First-principles data

Within r2SCAN, FeCo₂Pd₃ in Cmmm is found to have a crystal density of 10.20 g/cm3, a decomposition energy (negative if stable) of 81 meV per atom, an atomization energy per atom of 4.43 eV/atom and a density of states at the Fermi level of 0.62 per eV per atom.
Within r2SCAN+rVV10, AuSbF2 in P-1 is found to have a crystal density of 8.49 g/cm3, a decomposition energy (negative if stable) of 43 meV per atom, an atomization energy per atom of 3.73 eV/atom and a density of states at the Fermi level of 0.11 per eV per atom.
V₃AlBi in R3m was studied in r2SCAN+rVV10, where its crystal density equals 7.01 g/cm3, its decomposition energy (negative if stable) equals 36 meV per atom, its atomization energy per atom equals 4.40 eV/atom and its density of states at the Fermi level equals 0.13 per eV per atom.
Al₂N in Pc was studied in r2SCAN, where its crystal density equals 3.01 g/cm3, its decomposition energy (negative if stable) equals 49 meV per atom, its atomization energy per atom equals 5.03 eV/atom and its density of states at the Fermi level equals 0.13 per eV per atom.